Formula & System & Functional & Remark & Shortest interfacial P–Rh bond, adsorbate P to surface Rh [angstrom] & r(F–P) within the adsorbate [angstrom] \\
\hline
PF3 on P-precovered Rh(111) (5.1 P/nm²) & A = 1.57 nm² & rev-vdW-DF2 & the surface itself rearranges & 2.16 & 1.58 \\